PW6B95-D3(BJ)//ωB97X-D3(BJ) predicts that an intermediate of the gas-phase oxidative addition Ru(CH3)Cp(CO) + CH4 → RuH(CH3)2Cp(CO) (singlet, with both the reactant and the product bonds) (remark: not checked against measurements) has an enthalpy at 298 K relative to the separated reactants of -17.1 kJ/mol.